First-principles data

the gas-phase reaction TiCl3(OtBu) → TiCl2(OtBu) + Cl was studied in PBE0-D3(BJ), where its Ti-Cl distance to the leaving ligand in the reactant equals 2.193 Å, its total Wiberg-Mayer bond order to the leaving ligand equals 0.98, its relaxed force constant of the bond that breaks equals 244 N/m, its Bader charge on the leaving ligand in the reactant equals -0.58 e and its electronic dissociation energy to unrelaxed fragments equals 429 kJ/mol. Within PBE0-D3(BJ), the gas-phase reaction TiCl3 → TiCl2 + Cl is found to have a Ti-Cl distance to the leaving ligand in the reactant of 2.190 Å, a total Wiberg-Mayer bond order to the leaving ligand of 0.99, a relaxed force constant of the bond that breaks of 248 N/m, a Bader charge on the leaving ligand in the reactant of -0.60 e and an electronic dissociation energy to unrelaxed fragments of 455 kJ/mol. Within PBE0-D3(BJ), the gas-phase reaction TiFCl3 → TiFCl2 + Cl is found to have a Ti-Cl distance to the leaving ligand in the reactant of 2.167 Å, a total Wiberg-Mayer bond order to the leaving ligand of 1.07, a relaxed force constant of the bond that breaks of 269 N/m, a Bader charge on the leaving ligand in the reactant of -0.52 e and an electronic dissociation energy to unrelaxed fragments of 411 kJ/mol. the gas-phase reaction TiCl3(OH) → TiCl2(OH) + Cl was studied in PBE0-D3(BJ), where its Ti-Cl distance to the leaving ligand in the reactant equals 2.180 Å, its total Wiberg-Mayer bond order to the leaving ligand equals 1.02, its relaxed force constant of the bond that breaks equals 249 N/m, its Bader charge on the leaving ligand in the reactant equals -0.55 e and its electronic dissociation energy to unrelaxed fragments equals 422 kJ/mol.